Simulation summary

- Mg2Ga2Te2S3 in P-3m1, temperature: 600, bands: hse06, carriers: holes, doping: 19: AMSET without the carriers' screening of phonons (r2SCAN's bands fitted to HSE06's, without spin-orbit coupling) AMSET-predicted Seebeck coefficient α at nh = 10¹⁹ cm⁻³ and T = 600 K 440 μV/K, maximum p-type power factor at 600 K from AMSET 10.7 μW/(cm K²), doping-optimised p-type AMSET power factor along the most favourable axis at 600 K 16.0 μW/(cm K²), ratio of the maximum p-type power factor along the best axis to the worst-axis power factor at the same carrier concentration (AMSET, 600 K) 102.9, figure of merit zT at 600 K and optimal hole doping, using an assumed value of κl 0.49
- Ag2CdGeTe4 in Pc, temperature: 600, bands: hse06, carriers: holes, doping: 19: AMSET without the carriers' screening of phonons (r2SCAN's bands fitted to HSE06's, with spin-orbit coupling) AMSET-predicted Seebeck coefficient α at nh = 10¹⁹ cm⁻³ and T = 600 K 367 μV/K, maximum p-type power factor at 600 K from AMSET 15.9 μW/(cm K²), doping-optimised p-type AMSET power factor along the most favourable axis at 600 K 16.9 μW/(cm K²), ratio of the maximum p-type power factor along the best axis to the worst-axis power factor at the same carrier concentration (AMSET, 600 K) 1.1, figure of merit zT at 600 K and optimal hole doping, using an assumed value of κl 0.63
- Bi3ScSe6 in P21/m: AMSET without the carriers' screening of phonons (r2SCAN's bands fitted to HSE06's, with spin-orbit coupling) AMSET-predicted Seebeck coefficient α at nh = 10¹⁹ cm⁻³ and T = 600 K 358 μV/K, inverse hole lifetime due to polar phonons in the impurity-free crystal at 600 K 277.3 per ps, POP share of the total hole scattering rate at 600 K (pure crystal) 93 %, ratio of the maximum p-type power factor along the best axis to the worst-axis power factor at the same carrier concentration (AMSET, 600 K) 1000, electrical conductivity σ computed with AMSET for 10¹⁹ cm⁻³ hole doping at 600 K 8 S/cm
- InGeTe3 in R-3, temperature: 600, bands: hse06, carriers: holes, doping: 19: AMSET without the carriers' screening of phonons (r2SCAN's bands fitted to HSE06's, with spin-orbit coupling) AMSET-predicted Seebeck coefficient α at nh = 10¹⁹ cm⁻³ and T = 600 K 351 μV/K, maximum p-type power factor at 600 K from AMSET 14.3 μW/(cm K²), doping-optimised p-type AMSET power factor along the most favourable axis at 600 K 17.7 μW/(cm K²), ratio of the maximum p-type power factor along the best axis to the worst-axis power factor at the same carrier concentration (AMSET, 600 K) 2.1, figure of merit zT at 600 K and optimal hole doping, using an assumed value of κl 0.62